DFT results

compound & symmetry & case & theory & remark & Seebeck coefficient at 900 K (doping 1e+18 per cm³) [μV/K] & Seebeck coefficient at 900 K (doping 1e+19 per cm³) [μV/K] & Seebeck coefficient at 900 K (doping 1e+20 per cm³) [μV/K] & Seebeck coefficient at 900 K (doping 1e+21 per cm³) [μV/K] \\
\hline
Al₂GeLa₆S₁₄ & P3, No. 143 & valence-band holes & HSE06+SOC & - & 673 & 475 & 282 & 115 \\
Tl2Hg2PdCl8 & C2/m & holes & r²SCAN+SOC & The holes are so heavy that they may hop rather than move in bands, which the calculation assumes & 817 & 623 & 425 & 229 \\